Calculated properties

YPtPdIn in F-43m, (110) surface, 4.7 Å film by r2SCAN+SOC => average DOS within approximately ±0.2 eV of the Fermi level 0.482 states/eV per atom
GaAl2PAs2 (0 0 1) surface in Immm, slab thickness = 22.7 Å by HSE06 => average DOS within approximately ±0.2 eV of the Fermi level 0.223 states/eV per atom
ordered Ag3In0.5Al0.5 (11-20) surface in R-3, slab thickness = 7.6 Å by r2SCAN => average DOS within approximately ±0.2 eV of the Fermi level 0.327 states/eV per atom
hafnium indium boride (Hf2InB2) in Cmmm, (1 1 0) surface plane, slab thickness = 9.1 Å by PBEsol => average DOS within approximately ±0.2 eV of the Fermi level 0.349 states/eV per atom
Mg-La-Pt compound Mg2LaPt in Cmcm, (0 1 0) surface plane, slab thickness = 5.2 Å by PBEsol (remark: doubtful) => average DOS within approximately ±0.2 eV of the Fermi level 0.787 states/eV per atom
iron copper oxide (FeCuO) in P4/nmm by optB86b-vdW (remark: not the ground state) => average DOS within approximately ±0.2 eV of the Fermi level 0.744 states/eV per atom, spin polarisation of the electronic states near the Fermi level -56.18 %, maximum local spin moment 3.174 Bohr magnetons
Mg-Gd compound Mg3Gd in Fm-3m by LDA (VWN) (remark: not the ground state) => average DOS within approximately ±0.2 eV of the Fermi level 0.754 states/eV per atom, average v_F 3.833 10⁵ m/s, spin polarisation of the electronic states near the Fermi level -31.48 %, maximum local spin moment 6.973 Bohr magnetons
Sr-Pt-In compound SrPtIn, thin film exposing the (001) face, about 14 Å thick, orientation given in the ordered crystal's axes, with gold in place of the outermost platinum by HISS => average DOS within approximately ±0.2 eV of the Fermi level 0.466 states/eV per atom